Calculated properties

Gd<sub>0.125</sub>Y<sub>0.875</sub>TaO<sub>4</sub> (C2/c, No. 15), random-alloy phase / r²SCAN / volume: 12.3 Å³/atom
Sr2RhTaO6 (I4/m), F on O's site, site 8h at 0.22 0.29 0, in the growth that favours it most / r²SCAN with HSE06 band edges (remark: further charges may be stable) / E<sub>f</sub>(q = +1, E<sub>F</sub> = E<sub>VBM</sub>): -0.03 eV / E<sub>f</sub>(q = 0, E<sub>F</sub> = E<sub>VBM</sub>): 2.22 eV